Calculated properties

HfGeS2 in R-3m, rhombohedral, using the HfSnS2 cell parameters
functional: PET-OMat-S (machine-learned potential)
lowest q = 0 optical phonon frequency ν_opt (minus sign if imaginary): -30.70 1/cm

AgGeSb in P63mc, hexagonal
functional: MACE-MPA-0 (machine-learned potential)
lowest q = 0 optical phonon frequency ν_opt (minus sign if imaginary): 28.44 1/cm

SrCaNBr in P63mc
functional: PET-MAD-S 1.6 (machine-learned potential)
lowest q = 0 optical phonon frequency ν_opt (minus sign if imaginary): 53.52 1/cm

Cu2CdSiSeTe3 in Cm, -1% uniaxial strain along [100]
functional: DFT-PBEsol
lowest q = 0 optical phonon frequency ν_opt (minus sign if imaginary): 41.82 1/cm

HgTl2PbBr4 in C2/m, monoclinic
functional: DFT-r2SCAN
lowest q = 0 optical phonon frequency ν_opt (minus sign if imaginary): 17.73 1/cm
mean electronic dielectric constant ε∞: 5.230
n∞ (orientational average): 2.287

CdPtSn2O6 in Cmmm, orthorhombic, pressurized to 3 GPa
functional: DFT-PBEsol
lowest q = 0 optical phonon frequency ν_opt (minus sign if imaginary): 65.95 1/cm

ordered Hg0.8Zn0.2S in I-4m2, tetragonal, ε_[100] = +1%, uniaxial
functional: DFT-r2SCAN
lowest q = 0 optical phonon frequency ν_opt (minus sign if imaginary): 15.16 1/cm

Sb4SeS in P-1
functional: rVV10
lowest q = 0 optical phonon frequency ν_opt (minus sign if imaginary): 32.47 1/cm

Sr3AsCl3 in Pm-3m, cubic
functional: PET-OMAD-S (machine-learned potential)
lowest q = 0 optical phonon frequency ν_opt (minus sign if imaginary): 55.32 1/cm
average κL at room temperature: 3.270 W/m-K
Tr(κL)/3 at room temperature with zero isotopic mass variance: 3.281 W/m-K

KCd2BO3BrCl in R3, rhombohedral, using the RbCd2BO3BrCl cell parameters
functional: Hartree-Fock
lowest q = 0 optical phonon frequency ν_opt (minus sign if imaginary): 31.40 1/cm

SnSTe in C2/m, monoclinic, +1.6% (100) biaxial strain
functional: rev-vdW-DF2
lowest q = 0 optical phonon frequency ν_opt (minus sign if imaginary): 52.31 1/cm

Cu2CdSiSe4 in Pmn21, orthorhombic
functional: PET-OMat-S (machine-learned potential)
lowest q = 0 optical phonon frequency ν_opt (minus sign if imaginary): 28.74 1/cm